DFT results

amorphous HfO2 with 6.7 OH per nm², N atom (bonded to 2 C, and to Hf of the surface) of intact adsorbed imidazole, coverage 0.84 per nm²
functional: PBEsol ΔSCF on r²SCAN+rVV10 geometries
remark: not checked against measurements; one small patch, and a learned potential made the glass
core-level N 1s binding-energy shift (relative to N bonded to 2 C in gaseous imidazole): -0.40 eV

La-doped wurtzite Al₀.₈₃Sc₀.₁₇N with La on 8.33% of cation sites, stress-free, one quasi-random Al36Sc8La4N48 cell
functional: PBEsol
remark: the same calculation in r2SCAN+rVV10 missed its lab check
thickness-extensional coupling factor squared, k_t²: 14.1 %

4H-SiC in P6₃mc, B(Si)-N(C), 4H polytype, charge 0, C3v symmetry, atom: the defect's B, with 3 C as neighbours
functional: PBEsol at r²SCAN's lattice
highest single-atom vibrational wavenumber with all other atoms frozen: 736 cm⁻¹

bare W(110), reaction Hf(NMe2)4 → Hf(NMe2)3* + NMe2* (Hf(NMe2)4 = tetrakis(dimethylamido)hafnium) at a full inhibitor layer of pyridine (bound by pyridine → C5H4N* + ½ H2; 4.7 per nm²), 1.48 nm² cell, gas at 10 Pa
functional: transition-state theory on rev-vdW-DF2//r²SCAN+rVV10
remark: not checked against measurements; a higher saddle may lie on the way; an unconfirmed saddle; the inhibitors move aside, over an unknown barrier; the product can fall back, so it assumes a further step that takes 1 s; with estimated vibrations
log10 of the net rate per site in s⁻¹ at 150 °C, ignoring competing reactions: -40.4
log10 of the net rate per site in s⁻¹ at 250 °C, ignoring competing reactions: -34.9
log10 of the net rate per site in s⁻¹ at 350 °C, ignoring competing reactions: -32.4

Ir(111) with 1.0 O per nm² on its terrace, etch step *Ir + *O → IrO(g) (the Ir is an adatom, and takes O from the terrace), 1.02 nm² cell
functional: transition-state theory on RPBE//r²SCAN+rVV10
remark: not checked against measurements; a higher saddle may lie on the way; its electronic state is in doubt; the products lie above the transition state
base-10 logarithm of the rate constant over the barrier, in s⁻¹, at 25 °C: 3.7
base-10 logarithm of the rate constant over the barrier, in s⁻¹, at 250 °C: 7.7
base-10 logarithm of the rate constant over the barrier, in s⁻¹, at 600 °C: 9.8

Rh in Fm-3m, free-standing 0.38 nm thick (100) film, 2 atomic layers
functional: PBEsol on rescaled r²SCAN geometries
remark: functionals differ widely on its moments
highest atom-resolved magnetic moment: 0.22 Bohr magnetons
sum of local magnetic moments per 2-atom cell: 0.44 Bohr magnetons

Hf₀.₇₅Zr₀.₂₅O₂ in the polar orthorhombic phase (space group Pca2_1, No. 29) with uncompensated V_O on 4.69% of O sites, stress-free, one quasi-random Hf24Zr8O61 cell, uniform polarization reversal through the tetragonal structure
functional: r²SCAN+rVV10
mean anion shift relative to the cation sublattice: 0.593 angstrom
anion effective charge Z_eff averaged over its displacement: -2.02 e

Ga1 In1 O4 Zn1 in R3m, S(O) center, ordered model, (1 Ga + 3 Zn)-coordinated O site, neutral
functional: r2SCAN
sulfur–zinc distance for the 3 closest zinc neighbors: 2.24 angstrom
S–Zn bond-stretching stiffness for each of the 3 Zn atoms closest to S: 6.7 eV/Å²
shortest S–Ga interatomic distance: 2.29 angstrom
radial force constant of the shortest S–Ga pair: 6.7 eV/Å²

gas-phase reaction Mo(thd)3 → Mo(thd)2 + thd, thd: 2,2,6,6-tetramethyl-3,5-heptanedionato
functional: ωB97M(2)//PBE0-D3(BJ)
remark: not checked against measurements
bond dissociation enthalpy (BDE) at 298 K: 437.2 kJ/mol

amorphous In-Zn oxide (In:Zn = 1:1), O atom (bonded to 1 In and 3 Zn; 2.89 Å from the defect) at interstitial H (charge -1; as H on metal; nearest metals Zn at 1.7 Å, In at 1.8 Å, In at 3.1 Å, Zn at 3.1 Å and In at 3.3 Å)
functional: HSE06 on r²SCAN geometries
remark: such values missed their lab check; a learned potential made the glass; usually not the lowest form at this charge; includes a lasting rearrangement of the glass
C_Q(¹⁷O): 3.07 MHz

Ga1 N1, Fᵢ center, charge 0, spin 1/2, about Cs symmetry, nucleus: Ga with 1 F at 1.87 Å and 3 N at 1.90 to 1.92 Å, 3.03 Å from the atom with the most spin
functional: r²SCAN on HSE06 geometries
remark: this charge is never the stable one
⁶⁹Ga quadrupolar coupling constant C_Q: 70.1 MHz
Voronoi atomic spin population ρ: 0.000 electrons

Y-doped wurtzite Al₀.₇₅Sc₀.₂₅N with Y on 16.7% of cation sites, (0001) film at -2% biaxial strain, one quasi-random Al28Sc12Y8N48 cell
functional: r2SCAN
remark: the same calculation in r2SCAN+rVV10 missed its lab check
thickness-extensional coupling factor squared, k_t²: 12.1 %